Calculated properties

compound	space group	functional	remark	result
FeCo3Ga2	P4/mmm	r²SCAN	-	maximum local moment m_max 3.07 μ_B; magnetization 0.87 T; abs((N_↑ − N_↓)/(N_↑ + N_↓)) at EF 14 %; FM stabilisation energy against the most favourable competing order 18 meV per magnetic atom
ThFeAl4	Pmma	r²SCAN	the magnetic order is undecided	maximum local moment m_max 0.79 μ_B; magnetization 0.00 T; abs((N_↑ − N_↓)/(N_↑ + N_↓)) at EF 0.00 %; FM stabilisation energy against the most favourable competing order -3 meV per magnetic atom
CaAg11V12F72	C2/m	r²SCAN	the magnetic order is undecided	maximum local moment m_max 0.18 μ_B; magnetization 0.01 T; abs((N_↑ − N_↓)/(N_↑ + N_↓)) at EF 100 %
YCrB4	Pbam	r²SCAN	-	maximum local moment m_max 1.66 μ_B; magnetization 0.00 T; abs((N_↑ − N_↓)/(N_↑ + N_↓)) at EF 0.00 %; FM stabilisation energy against the most favourable competing order -224 meV per magnetic atom